{"compound": "rocksalt PbTe", "system": "+0.5% uniaxial strain along [001]", "method": "GGA-PBE", "density ρ [g/cm3]": 7.833, "average nearest-neighbor distance [Å]": 3.280, "distance from lead to the closest atom in its first coordination shell [Å]": 3.280, "distance from Pb to its farthest first-shell neighbor [Å]": 3.298, "strain averaged over the two transverse directions [%]": -0.029, "experiment": "unstrained PbTe (altaite, Fm-3m): density 8.16 g/cm³ (293 K)"}
{"compound": "tetragonal intermetallic VAl₂", "space_group": "I4/mmm", "method": "GGA-PBEsol", "remark": "not the ground state", "density ρ [g/cm3]": 4.008, "average nearest-neighbor distance [Å]": 2.620, "unit cell dimension a [Å]": 3.036, "c-axis lattice parameter [Å]": 9.434, "V-site bond length averaged over the 14 nearest neighbours [Å]": 2.824}
{"compound": "orthorhombic SrCaZrMoO₆", "space_group": "Pmmm", "method": "GGA-PBEsol", "density ρ [g/cm3]": 5.231, "average nearest-neighbor distance [Å]": 2.155, "unit cell dimension a [Å]": 4.013, "unit-cell edge length b [Å]": 5.690, "c-axis lattice parameter [Å]": 5.713, "Mo-site bond length averaged over the 6 nearest neighbours [Å]": 1.983}
{"compound": "orthorhombic LaPt₂GeGa", "space_group": "Pmm2", "method": "GGA-PBEsol", "density ρ [g/cm3]": 11.71, "average nearest-neighbor distance [Å]": 2.654, "unit cell dimension a [Å]": 4.333, "unit-cell edge length b [Å]": 4.343, "c-axis lattice parameter [Å]": 10.12, "mean radius of the first coordination shell around the gallium site [Å]": 2.527}